Crystal & System & Method & Remark & Result \\
\hline
substitutional fluorine impurity (F_O) in amorphous InGaZnO$_{4}$ prepared by melt quenching at 270 K/ps & O site originally coordinated by Ga (1.80 Å) and two In (2.16 and 2.17 Å) & HSE06 (relaxed in HSE06) & a learned potential made the glass; not checked against measurements; one site in one model & transition level below conduction band (+1/-1) -0.20 eV \\
amorphous mixed oxide of indium, gallium and zinc in the atomic proportions 1:3:2 & O atom (bonded to 1 In, 1 Ga and 1 Zn at 1.84 to 2.09 Å), non-defective cell, melt-quench realization 4 & r²SCAN with semicore states & such values missed their lab check; a learned potential made the glass & quadrupole coupling C_Q of ¹⁷O 4.94 MHz \\
methylated amorphous SiO2 (a model of SiOCH), with 2.8 Si-CH3 and 1.4 OH per nm² & reaction Ru(tmm)(CO)3 → Ru(tmm)(CO)2* + CO (Ru(tmm)(CO)3 = tricarbonyl(trimethylenemethane)ruthenium) at a full inhibitor layer of butyltrihydroxysilane (bound by Si(nBu)(OH)3 → SiC4H11O3* + H*; 2.8 per nm²), 1.45 nm² cell, gas at 10 Pa & transition-state theory on r²SCAN+rVV10 & not checked against measurements; a surface atom is drawn up, over an unknown barrier; an unconfirmed saddle; one patch of a glass that a learned potential made; the slab may have a lower form; with estimated vibrations & log10 of the net rate per site in s⁻¹, ignoring competing reactions (150 °C) -19.6; log10 of the net rate per site in s⁻¹, ignoring competing reactions (250 °C) -16.0; log10 of the net rate per site in s⁻¹, ignoring competing reactions (350 °C) -13.5 \\
regular zinc-oxygen bond near the interface of amorphous Al$_{2}$O$_{3}$ on amorphous InGaZn$_{4}$O$_{7}$ & 0.2 Å into the amorphous Al2O3 from interface 1, total charge 0, reaction: Zn-O + H2O → Zn-OH + H-O & HSE & one path at one site in one model; not checked against measurements & energy of the initial state relative to the neutral site alone and H2O in the gas 0.69 eV; energy of the transition state relative to the neutral site alone and H2O in the gas 2.15 eV; energy of the final state relative to the neutral site alone and H2O in the gas 0.86 eV \\